DFT results

compound  symmetry  system  method  remark  result
GdNaInHg  P4/nmm  -  r²SCAN  doubtful  mean density of states in a window of roughly ±0.2 eV centred on EF 0.433 states/eV per atom; spin polarization around the Fermi energy -17.00 %
Ti3VSi4  Pmmm  -  WC  -  mean density of states in a window of roughly ±0.2 eV centred on EF 0.649 states/eV per atom
CePtIn  P-62m  (0001) in-plane biaxial strain of +0.5%  LDA  -  mean density of states in a window of roughly ±0.2 eV centred on EF 1.560 states/eV per atom; E_strain 0.439 meV per atom; half-trace of the in-plane stress tensor (compression negative) 0.497 GPa
TaO2  Fm-3m  at 6 GPa  r²SCAN  -  mean density of states in a window of roughly ±0.2 eV centred on EF 1.355 states/eV per atom; average Fermi velocity 1.889 10⁵ m/s